We ran HISS on interstitial O near the interface of SiO2 on the polar faces of 4H-SiC (0.6 Å into the amorphous SiO2 from interface 2, the C face, (000-1), of 4H-SiC against SiO2, bonded to 1 C + 2 Si at charge +2, bonded to 2 Si at charge -2) (remark: one site in one model; shallow levels aren't counted) and found that its stable charge with the Fermi level at the VBM of 4H-SiC is 0.00 e and its stable charge with the Fermi level at the CBM of 4H-SiC is -2 e.